First-principles data

SnSiO4 (space group C222_1, No. 20), +2.4% axial strain in the [100] direction
functional: SevenNet-l3i5 (machine-learned potential)
energy relative to the unstrained cell: 0.515 meV/atom
uniaxial stress, positive in tension: 0.392 GPa

alpha-Zr (space group P63/mmc), +1% uniaxial strain along [11-20]
functional: PET-OMat-S (machine-learned potential)
energy relative to the unstrained cell: 0.440 meV/atom
uniaxial stress, positive in tension: 0.711 GPa

silicon dioxide (space group P2_13, No. 198), -1.2% axial strain in the [110] direction
functional: BKS (force field)
energy relative to the unstrained cell: 0.481 meV/atom
uniaxial stress, positive in tension: -0.947 GPa

Ba2TiSnO6 (space group P4/mmm), +1% biaxial strain in the (001) plane, other dimensions held
functional: CHGNet 0.3.0+D3(BJ) (machine-learned potential)
energy relative to the unstrained cell: 3.009 meV/atom
mean in-plane stress, positive in tension: 3.422 GPa

magnesium cobaltite (space group Pmmn, No. 59), (100) biaxial strain, ε = -2.4%
functional: PET-OMAD-S (machine-learned potential)
energy relative to the unstrained cell: 12.29 meV/atom
mean in-plane stress, positive in tension: -8.981 GPa

hafnium zirconium selenide Hf2ZrSe6 (space group P-3m1, No. 164), biaxially strained by +1.6% in the (0001) plane, cell otherwise fixed
functional: rev-vdW-DF2
energy relative to the unstrained cell: 5.666 meV/atom
mean in-plane stress, positive in tension: 2.152 GPa

alpha-gallium orthophosphate (space group P3_121, No. 152), +4.5% [1-100]/[0001] shear strain
functional: MACE-MPA-0+D3(BJ) (machine-learned potential)
energy relative to the unstrained cell: 3.168 meV/atom
shear stress: 1.748 GPa

ScAl2GaO6 (space group R3), +1.12% shear strain between [1-100] and [0001]
functional: PBEsol
energy relative to the unstrained cell: 0.367 meV/atom
shear stress: 1.072 GPa

ZnSnO3 (space group C2/m), +1.6% biaxial strain in the (100) plane
functional: PET-OMat-S (machine-learned potential)
energy relative to the unstrained cell: 3.410 meV/atom
mean in-plane stress, positive in tension: 2.657 GPa

alpha-quartz-type gallium orthoarsenate (space group P3_121, No. 152), (10-10) biaxial strain, ε = -0.8%
functional: PET-MAD-S 1.6 (machine-learned potential)
energy relative to the unstrained cell: 0.444 meV/atom
mean in-plane stress, positive in tension: -0.644 GPa

In3GaN3As (space group P3m1, No. 156), (11-20) biaxial strain, ε = +2%
functional: r²SCAN
energy relative to the unstrained cell: 7.278 meV/atom
mean in-plane stress, positive in tension: 3.152 GPa

MgPb2S2Se (space group Immm, No. 71), (001) biaxial strain, ε = -3.6%
functional: PBE
energy relative to the unstrained cell: 21.99 meV/atom
mean in-plane stress, positive in tension: -4.056 GPa

antiperovskite Y3InC, biaxially strained by +2.4% in the (110) plane, cell otherwise fixed
functional: PET-OMat-S (machine-learned potential)
energy relative to the unstrained cell: 15.72 meV/atom
mean in-plane stress, positive in tension: 4.198 GPa

K2TaNbO6 (space group P4mm), +2% biaxial strain in the (001) plane, other dimensions held
functional: vdW-DF-C09
energy relative to the unstrained cell: 15.00 meV/atom
mean in-plane stress, positive in tension: 8.949 GPa

TaNbP2 (space group Imm2), -1.6% biaxial strain in the (001) plane
functional: PBEsol
energy relative to the unstrained cell: 10.43 meV/atom
mean in-plane stress, positive in tension: -6.461 GPa

VW3MoC4N (space group Cm, No. 8), +2.25% strain along [100], no Poisson relaxation
functional: MACE-MPA-0 (machine-learned potential)
energy relative to the unstrained cell: 10.92 meV/atom
uniaxial stress, positive in tension: 15.12 GPa

marcasite-type ruthenium diarsenide, -0.75% axial strain in the [010] direction
functional: PBE
energy relative to the unstrained cell: 1.007 meV/atom
uniaxial stress, positive in tension: -2.504 GPa

tetragonal BaTiO3 (space group P4mm), -0.75% biaxial strain in the (001) plane
functional: PET-OMAD-S (machine-learned potential)
energy relative to the unstrained cell: 1.250 meV/atom
mean in-plane stress, positive in tension: -2.100 GPa

NbRu3O8 (space group Cmmm), -2% biaxial strain in the (100) plane
functional: SevenNet-l3i5 (machine-learned potential)
energy relative to the unstrained cell: 15.68 meV/atom
mean in-plane stress, positive in tension: -11.88 GPa

tantalum molybdenum nitride TaMoN (space group P4/nmm, No. 129), -1.6% axial strain in the [100] direction
functional: PET-MAD-S 1.6 (machine-learned potential)
energy relative to the unstrained cell: 3.540 meV/atom
uniaxial stress, positive in tension: -5.689 GPa

Y2OTe2 (space group P-6m2, No. 187), -1% axial strain in the [0001] direction
functional: AM05
energy relative to the unstrained cell: 1.514 meV/atom
uniaxial stress, positive in tension: -1.743 GPa

hafnium zirconium niobium nitride HfZrNbN3 (space group I4mm, No. 107), (110) biaxial strain, ε = +2%
functional: r²SCAN
energy relative to the unstrained cell: 17.01 meV/atom
mean in-plane stress, positive in tension: 11.61 GPa

sodium titanium oxide Na2TiO3 (space group C2/c, No. 15), +1% axial strain in the [001] direction
functional: PET-OMAD-S (machine-learned potential)
energy relative to the unstrained cell: 0.546 meV/atom
uniaxial stress, positive in tension: 1.610 GPa

hafnium titanium boride HfTiB4 (space group P6/mmm, No. 191), +2.4% axial strain in the [0001] direction
functional: MACE-MPA-0 (machine-learned potential)
energy relative to the unstrained cell: 7.494 meV/atom
uniaxial stress, positive in tension: 10.47 GPa